crystal; symmetry; functional; remark; net spin moment [μB/atom]
OsP₃; #2; DFT (r2SCAN); -; 0.00
lithium metaborate dihydrate (LiH₄BO₄); #82; DFT (r2SCAN); -; 0.00
Mn₂SbO₆; #136; DFT (PBE); -; 0.00
Ir₇Zr₂Te; #139; DFT (PBE); -; 0.00
defect chalcopyrite zinc gallium telluride; #82; r2SCAN+rVV10; -; 0.00
Au₃Sr; #194; DFT (PBE); -; 0.00
VBr3; P63/mcm; r2SCAN+rVV10; -; 0.00
ZrCrNaF₇; #63; r2SCAN+U; the magnetic order is undecided; 0.00
Ba2AcBiO6; Pc; DFT (r2SCAN); -; 0.00
lutetium tellurate (Lu₂TeO₆); #58; hybrid DFT (HSE06); -; 0.00
Mo₁₃Ba₄O₁₄N₇; #123; DFT (r2SCAN); -; 0.01
tantalum dioxyfluoride (TaO₂F); #7; r2SCAN+rVV10; -; 0.00
antimony telluride (Sb₂Te₃); #220; r2SCAN+rVV10; -; 0.00
Co₂Nb₂TaZr; #42; DFT (r2SCAN); -; 0.00
stannite-type SnHgCu₂Se₄; -; DFT (r2SCAN); -; 0.00
AlBe₂F₇; #166; DFT (r2SCAN); -; 0.00
Bi₂I₃Cl₃; #15; DFT-LDA; -; 0.00
CoMn2TaO6; P1; DFT (r2SCAN); -; 0.00
Fe2GeS4; I-42m; DFT (r2SCAN); -; 0.00
AlInAg₂Se₄; #17; r2SCAN+rVV10; -; 0.00
TlK₄I₅; #20; DFT (PBE); -; 0.00
LaIn(BO3)2; R-3; r2SCAN+U; -; 0.00
Sr2Ca2Ni3C5; C2/m; DFT (r2SCAN); -; 0.00
tetratantalum hafnium pentacarbide (HfTa₄C₅); #87; DFT (r2SCAN); -; 0.00
TaFeSe₃; #12; r2SCAN+rVV10; -; 0.00
BaThS6; Pm-3; DFT (r2SCAN); -; 0.00
SnSrP₂Se₆; #4; DFT (r2SCAN); -; 0.00
MnMgLiTe₃; #8; DFT (r2SCAN); -; 0.67
Be₂SeI₂; #119; vdW-DF-cx; -; 0.00
CdLi₄O₃; #166; DFT (r2SCAN); -; 0.00
HgAgSBr; #51; r2SCAN+rVV10; -; 0.00
Li2NiSb; F-43m; DFT (r2SCAN); -; 0.00